1. K₂MoO₄ (potassium molybdate(VI)) (C2/m), (001) surface, O termination above O and K, from the bulk band edges: DFT (r2SCAN) electron affinity χ 2.16 eV
2. VTaO₅(100) surface (P4/n), O termination above O and TaVO, from the bulk band edges: DFT (r2SCAN) electron affinity χ 5.78 eV
3. Ga₅AuTe₈(100) surface (C2), half a layer of Te termination above Ga, from the bulk band edges: r2SCAN+rVV10 electron affinity χ 4.75 eV
4. Ge₃F₈(010) surface (P2₁/c), 2 F termination above GeF, from the bulk band edges: r2SCAN+rVV10 electron affinity χ 3.45 eV
5. Ba₃Sb₂O₆(011̄) surface (P1̄), Ba termination above O, from the bulk band edges: hybrid DFT (HSE06) electron affinity χ 0.23 eV
6. Cu2CdGeTeSe3 (Cm), (20-1) surface, ending in Te over 2 Cu, from the bulk band edges: hybrid DFT (HSE06) electron affinity χ 5.04 eV
7. BeCd₃S₄(102) surface (I4̄2m), S termination above Cd₃BeS₂, from the bulk band edges: DFT (r2SCAN) electron affinity χ 4.22 eV
8. CsVO2(SeO3) (P21), (001) surface, ending in O over Se and O, from the bulk band edges: DFT (r2SCAN) electron affinity χ 4.07 eV
9. GaScO₃(112̄0) surface (P6₃cm), Ga₃O₅ termination above O, from the bulk band edges: DFT (r2SCAN) electron affinity χ 2.86 eV
10. Co₂TeO₃F₂(010) surface (Pnma), half a layer of TeO termination above O, from the bulk band edges: hybrid DFT (HSE06) electron affinity χ 1.86 eV
11. Ca2GeB2O7 (P-421m), (100) surface, ending in O over Ca, from the bulk band edges: DFT (r2SCAN) electron affinity χ 1.25 eV
12. Zn2Fe3RhO8 (R-3m), (01-12) surface, ending in half a plane of Zn over Fe2O4, from the bulk band edges: r2SCAN+U electron affinity χ 3.91 eV
13. BaTe2 (Pnma), (001) surface, ending in Te over Te, from the bulk band edges: r2SCAN+rVV10 electron affinity χ 4.70 eV
14. α-cobalt metavanadate(010) surface, half a layer of CoV₂O₆ termination above CoV₂O₆, from the bulk band edges: r2SCAN+U electron affinity χ 5.10 eV
15. Gd2HfO5 (Cmcm), (110) surface, ending in 3 O over Hf, from the bulk band edges: hybrid DFT (HSE06) electron affinity χ 1.20 eV
16. ZnHgMg₂S₄(110) surface (I4̄2m), S termination above 2 Mg, from the bulk band edges: hybrid DFT (HSE06) electron affinity χ 3.81 eV
17. HgMg₃Se₄(110) surface (Pmn2₁), MgSe termination above MgSe and MgSe, from the bulk band edges: r2SCAN+rVV10 electron affinity χ 4.09 eV
18. inverse spinel nickel gallate(110) surface (Imma), half a layer of Ga termination above NiGaO₄, from the bulk band edges: hybrid DFT (HSE06) electron affinity χ 3.54 eV
19. β-lithium orthotantalate(001) surface (C2/c), Li₃TaO₄ termination above Li₃TaO₄, from the bulk band edges: hybrid DFT (HSE06) electron affinity χ 1.52 eV
20. CoSnF6 (R-3), (01-12) surface, ending in half a plane of F over 2 F and CoSn, from the bulk band edges: hybrid DFT (HSE06) electron affinity χ 5.00 eV
21. Sn₂ZnBeAs₄(101) surface (I4̄2m), half a layer of Zn termination above As, from the bulk band edges: hybrid DFT (HSE06) electron affinity χ 4.25 eV
22. Bi₂Ni₂ZrMg(101) surface (I4̄2d), MgBi termination above Ni, from the bulk band edges: DFT (r2SCAN) electron affinity χ 3.69 eV
23. GaAlO3 (R32), (10-11) surface, ending in O over Ga, O and Ga, from the bulk band edges: DFT (r2SCAN) electron affinity χ 3.46 eV
24. BaCo2(PO4)2 (R-3), (0001) surface, ending in half a plane of Ba over O, from the bulk band edges: r2SCAN+U electron affinity χ 1.41 eV